Calculated properties

We ran PBEsol on HSE06 geometries on the complex formed by a hydrogen interstitial defect and an oxygen interstitial in baddeleyite-type HfO2 (charge 0, spin 1/2, about C1 symmetry, nucleus: O with 3 Hf at 2.03 to 2.11 Å, 2.35 Å from the atom with the most spin) (remark: this charge is never the stable one) and found that its ¹⁷O Fermi contact term is -21.1 MHz, its axial component of the ¹⁷O hyperfine tensor, (A∥ − A_iso)/2 is -16.4 MHz, its eQV_zz/h at the ¹⁷O nucleus is 1.05 MHz and its Voronoi spin population of the atom is 0.100 electrons. We ran r2SCAN on HSE06 geometries on the complex formed by a hafnium dopant on a silicon site and a vacant oxygen site in low quartz (SiO2) (charge -1, spin 1/2, about C1 symmetry, nucleus: O with 2 Si at 1.61 to 1.62 Å, 3.5 Å from the atom with the most spin) (remark: a lower, rearranged state exists; in a test radical the isotropic part was over 25% off the all-electron value) and found that its ¹⁷O Fermi contact term is -20.4 MHz and its axial component of the ¹⁷O hyperfine tensor, (A∥ − A_iso)/2 is -1.23 MHz.